| Formula | Space group | System | Method | Remark | Result |
|---|---|---|---|---|---|
| IGZO (ZnInGaO₄) | No. 160 | F atom occupying an O lattice site, ordered structure, O site coordinated by 1 Ga and 3 Zn, +1 charge state, electron-phonon scattering neglected, directionally averaged | PBEsol (partly with r2SCAN force constants) + T-matrix and Boltzmann transport | the same calculation in r2SCAN missed its lab check on dopants that give free carriers; the defect's scattering is probably a little low; the real, disordered material conducts heat much less well | defect concentration for a 10% reduction in lattice thermal conductivity at 300 K 6.7e+19 per cm³ |
| quartz (silicon(IV) oxide) | No. 154 | P atom occupying a Si lattice site paired with a N atom occupying an O lattice site, charge +1, spin 1/2, about C1 symmetry, nucleus: O with 2 Si at 1.60 to 1.62 Å, 2.7 Å from the atom with the most spin | PBEsol on HSE06 geometries | - | ¹⁷O A_iso -1.10 MHz; b(¹⁷O) in A∥ = a + 2b -4.60 MHz; e²qQ/h for ¹⁷O -4.83 MHz; Voronoi spin population of the atom 0.027 electrons |